Computed values

HSE06 on r2SCAN geometries predicts that an O atom (bonded to 1 Ga and 2 Zn at 1.84 to 1.95 Å) in amorphous In-Ga-Zn oxide (In:Ga:Zn = 1:2:1) (defect-free, quenched sample 1) (remark: such values missed their lab check; a learned potential made the glass) has a NQCC C_Q for ¹⁷O of 5.89 MHz.

HSE06 on r2SCAN geometries gives an O atom (bonded to 2 In and 1 Ga; 3.85 Å from the defect) at interstitial H (charge -1; as a hydroxyl; nearest metals In at 2.4 Å, In at 2.5 Å, In at 2.6 Å, In at 2.9 Å and In at 3.1 Å) in amorphous In-Ga-Zn-O (In:Ga:Zn = 10:1:1) (remark: such values missed their lab check; a learned potential made the glass; it may ionize in a larger cell; metals trap two of the electrons, and in HSE06 such forms are almost never as stable as charge +1) a NQCC C_Q for ¹⁷O of 5.77 MHz.

LAK on r2SCAN geometries gives an O atom (bonded to 2 In and 2 Ga; 3.33 Å from the defect) at an O vacancy holding one H (charge +1; as H on metal; the missing O was bonded to 2 In and 1 Zn; nearest metals Zn at 1.9 Å, In at 2.1 Å, In at 2.3 Å, Ga at 3.2 Å and Ga at 3.3 Å) in amorphous InGaZnO<sub>4</sub> generated with a cooling rate of 270 K/ps (remark: such values missed their lab check; a learned potential made the glass) a NQCC C_Q for ¹⁷O of 3.05 MHz.

HSE06 on r2SCAN geometries gives an O atom (bonded to 1 In and 2 Ga at 1.83 to 2.35 Å) in amorphous In-Ga-Zn-O (In:Ga:Zn = 1:3:2) (pristine structure from quench run 4) (remark: such values missed their lab check; a learned potential made the glass) a NQCC C_Q for ¹⁷O of 5.39 MHz.